At the r2SCAN level, a Zn atom (bonded to 4 O; 2.38 Å from the defect) at interstitial H (charge +1; as a hydroxyl; nearest metals Zn at 2.4 Å, Ga at 2.5 Å, Ga at 2.5 Å, In at 2.7 Å and In at 2.8 Å) in a-InGaZnO (In:Ga:Zn = 1:4:1) (remark: not checked against measurements; a learned potential made the glass; without the cell's charged background, about 0.2 eV higher per unit of positive charge; with the core hole its sign may differ) shows an initial-state Zn 1s binding-energy shift (relative to its element's mean in the defect-free film) of -0.04 eV and an initial-state Zn 1s binding-energy shift (relative to the same atom without the defect) of 0.28 eV.